Cr2Mn in Cmcm, +1.6% biaxial strain in the (010) plane by r2SCAN+rVV10 -> calculated bandgap energy 0.00 eV
monoclinic WNbGeSi₃ in Cm by DFT-LDA -> calculated bandgap energy 0.00 eV
triclinic TiTeSe₂S₂ in P1̄ by rev-vdW-DF2 (remark: doubtful: it includes the strain energy of another functional's geometry) -> formation energy from the elements -0.63 eV per atom
tetragonal Cs₂HgGeSe₄ in I4̄ by SOGGA11 (remark: doubtful: it relaxed to a cell whose proportions differ from the given one's by over 8%) -> cell volume per atom 42.8 Å^3/atom
orthorhombic HfPSe in Immm by HISS -> near-Fermi-level density of states (DOS, window half-width ≈ 0.2 eV) 0.102 states/eV per atom
Mg2ZnS3 in P63/mcm, on the lattice of Mg2ZnSe3 by TASK -> calculated bandgap energy 4.02 eV
orthorhombic BaCa₂F₆ in Immm by r2SCAN+rVV10 -> electron effective mass m* 0.56 mₑ
tetragonal Ti₂AgAl₈ in P4/mmm by WC -> cell volume per atom 16.5 Å^3/atom